First-principles data

According to LAK ΔSCF on r2SCAN geometries, the nearest metal to an H on metal at an O vacancy holding one H (charge -1; with two electrons trapped on metals) in amorphous InGaZnO4 quenched at 270 K/ps (remark: not checked against measurements; a learned potential made the glass; without the cell's charged background, about 0.2 eV higher per unit of positive charge; most sites may ionize in a larger cell; some sites aren't minima in HSE06; some sites include a lasting rearrangement of the glass; most sites are probably less stable than at charge +1) has a Ga 2p core-level shift (CLS) averaged over 13 Ga sites and referenced to the mean Ga binding energy in the defect-free film of -0.15 eV, a minimum Ga 2p core-level binding-energy shift over 13 Ga sites (relative to the Ga mean in the defect-free film) of -0.83 eV, a ΔBE(Ga 2p) relative to the Ga mean in the defect-free film (max of 13 Ga sites) of 0.09 eV, a mean Ga 2p binding-energy shift of the 9 sites coordinated by 3 O and 1 H, referenced to the mean for Ga in the defect-free film of -0.21 eV and a mean Ga 2p binding-energy shift of the 3 sites coordinated by 4 O and 1 H, referenced to the mean for Ga in the defect-free film of -0.04 eV.
According to LAK ΔSCF on r2SCAN geometries, a Ga atom (with a share of the trapped electrons; neighbours O at 1.94, 1.96, 2.00 and 2.28 Å; nearest metal Ga at 2.54 Å; 1.53 Å from the defect) at an O vacancy (charge 0; the missing O was bonded to 3 Ga; nearest metals Ga at 1.5 Å, Ga at 1.7 Å, Ga at 2.0 Å, Ga at 2.8 Å and Ga at 3.1 Å) in amorphous Ga2O3 (remark: not checked against measurements; a learned potential made the glass) has a ΔEB(Ga 2p) with respect to the pristine-film Ga average of -0.36 eV.